Calculated properties

At the B3LYP-D4/C-PCM with 12 explicit outer waters level, aqueous [Sn(C2H3N3)2(H2O)3]²⁺ (roughly square pyramidal, singlet, ligand bound by 2 ring N, protonated at ring N ×2; ligand, in any protonation state: 1,2,4-triazole) shows a mean coordination bond length ⟨Sn–N(ring)⟩ of 2.340 Å, a mean bond length ⟨Sn–Ow⟩ of 2.541 Å, a number of hydrogen bonds donated to outer-sphere water molecules of 5 and a hydrogen-bond number NHB (donor: outer waters, acceptor: solute) of 1.